Computed values

formula & case & functional & remark & ¹⁷O C_Q [MHz] & η$_Q$ \\
\hline
amorphous InGaZnO4 of low density (4.75 g/cm³) & O atom (bonded to 2 In and 1 Ga; 2.97 Å from the defect) at interstitial H (charge -1; as a hydroxyl; nearest metals Ga at 2.3 Å, Zn at 2.4 Å, In at 2.6 Å, Zn at 2.9 Å and In at 3.0 Å) & r2SCAN & such values missed their lab check; a learned potential made the glass; metals trap two of the electrons, and in HSE06 such forms are almost never as stable as charge +1 & 6.17 & 0.34 \\